{"formula": "ordered Ba0.5Sr0.5Be2As2", "sg": "#65", "xc": "DFT-r2SCAN", "volume per atom [Å³/atom]": 19}
{"formula": "Sr17Cs7I39", "sg": "#1", "xc": "r2SCAN+rVV10", "volume per atom [Å³/atom]": 42}
{"formula": "ZrBa3Te5", "sg": "#193", "xc": "DFT-PBE", "D_calc [g/cm3]": 6.05, "energy relative to competing phases [meV per atom]": 62, "cohesive energy of the solid [eV per atom]": 4.11, "D(EF) [per eV per atom]": 0.32}
{"formula": "Pb2Na2O3", "sg": "#199", "xc": "DFT-HSE06", "heat of formation [eV per atom]": -1.2}